First-principles data

1. Au$_2$UKSb$_2$ (P$\bar{3}$m1): r2SCAN+rVV10 quadrupole coupling size (Sb) 286 MHz, highest NQR line (Sb) 85.9 MHz
2. TiNbO4 (P-1): r2SCAN+U quadrupole coupling size (Nb) 59.0 MHz, highest NQR line (Nb) 9.81 MHz